DFT results

hexagonal AlB$_{2}$As$_{3}$ (space group P-6m2, hexagonal)
functional: r²SCAN
electronic density of states near the Fermi level (within about 0.4 eV): 0.246 states/eV per atom

Mn3PtN (space group P-4m2), -3.6% biaxial strain in the (001) plane, other dimensions held
functional: LDA
electronic density of states near the Fermi level (within about 0.4 eV): 1.032 states/eV per atom
maximum site-projected spin moment: 2.059 μB

tetragonal TiN (space group I4/mmm, tetragonal), P = 10 GPa
functional: PBEsol
remark: doubtful
electronic density of states near the Fermi level (within about 0.4 eV): 0.381 states/eV per atom

tetragonal Hf$_{5}$CrN$_{6}$ (space group P4/mmm, tetragonal)
functional: PBEsol
electronic density of states near the Fermi level (within about 0.4 eV): 0.322 states/eV per atom
electron spin polarization in an energy window around E$_{F}$: 1.94 %
maximum site-projected spin moment: 2.564 μB

Ge5Si6C5 (space group Cm)
functional: LDA
electronic density of states near the Fermi level (within about 0.4 eV): 0.128 states/eV per atom

tetragonal MnFe$_{2}$Pt$_{9}$ (space group P4/mmm, tetragonal), constrained to the MnFe$_{2}$Ni$_{9}$ lattice
functional: PBEsol
electronic density of states near the Fermi level (within about 0.4 eV): 0.978 states/eV per atom
electron spin polarization in an energy window around E$_{F}$: -11.18 %
maximum site-projected spin moment: 3.016 μB

NiAl5 (space group R-3c)
functional: r²SCAN+rVV10
electronic density of states near the Fermi level (within about 0.4 eV): 0.421 states/eV per atom

TiW2NbS8 (space group P3m1), +2% biaxial strain in the (0001) plane
functional: GFN1-xTB (tight binding)
electronic density of states near the Fermi level (within about 0.4 eV): 0.500 states/eV per atom
strain energy: 8.286 meV per atom
mean in-plane stress σ$_{∥}$ (positive = tensile): 3.645 GPa

rhombohedral FePd (space group R-3m, rhombohedral), magnetic moments reversed on every other (0001) plane
functional: PBE
electronic density of states near the Fermi level (within about 0.4 eV): 1.027 states/eV per atom
maximum site-projected spin moment: 2.876 μB
lab value: FePd (CuAuI type, P4/mmm): ordered moment 2.85 μB (for Fe)

hexagonal MnTe, magnetic moments reversed on every other (10-10) plane
functional: PBE
electronic density of states near the Fermi level (within about 0.4 eV): 0.458 states/eV per atom
maximum site-projected spin moment: 4.003 μB
energy referenced to the solution from a ferromagnetic initial guess: -40.93 meV per Mn atom
lab value: MnTe (NiAs type, P63/mmc): ordered moment 5 μB (for Mn)

hexagonal ScNi$_{6}$AsP$_{3}$ (space group P-6m2, hexagonal), +1.2% axial strain in the [0001] direction
functional: r²SCAN
electronic density of states near the Fermi level (within about 0.4 eV): 0.515 states/eV per atom

trigonal NbReS$_{4}$ (space group P-3m1, trigonal)
functional: BLYP
electronic density of states near the Fermi level (within about 0.4 eV): 0.700 states/eV per atom

W2SeTe3 (space group Pm), +3% uniaxial strain along [010], other dimensions held
functional: LDA
electronic density of states near the Fermi level (within about 0.4 eV): 0.279 states/eV per atom

orthorhombic Ta$_{2}$CS (space group Amm2, orthorhombic), +1.6% equibiaxial strain in (001)
functional: revPBE
remark: doubtful: the average over energy may be far from the value at the Fermi level itself, and can even change the other way
electronic density of states near the Fermi level (within about 0.4 eV): 0.321 states/eV per atom

Hf3Ti2Ga3 (space group P63/mcm), +1.6% biaxial strain in the (0001) plane
functional: PBE
remark: doubtful
electronic density of states near the Fermi level (within about 0.4 eV): 0.927 states/eV per atom

HfWTi2O8 (space group Imm2), -1.6% uniaxial strain along [010]
functional: r²SCAN
remark: doubtful: the average over energy may be far from the value at the Fermi level itself, and can even change the other way
electronic density of states near the Fermi level (within about 0.4 eV): 0.283 states/eV per atom
electron spin polarization in an energy window around E$_{F}$: 72.43 %